First-principles data

1. Ba<sub>2</sub>TiNbO<sub>6</sub> in P4/mmm: r²SCAN ΔE<sub>f</sub> -3.33 eV/atom
2. Hf<sub>2</sub>ZrC<sub>3</sub> in P-3m1: revPBE (remark: doubtful: it includes the strain energy of another functional's geometry) ΔE<sub>f</sub> -0.99 eV/atom
3. Ba<sub>3</sub>ZrHf<sub>2</sub>O<sub>9</sub> in P-3m1: MACE-MPA-0 (machine-learned potential) ΔE<sub>f</sub> -3.48 eV/atom
4. ordered TiMo<sub>0.5</sub>W<sub>1.5</sub>Al<sub>5</sub> in P4mm: LDA ΔE<sub>f</sub> -0.20 eV/atom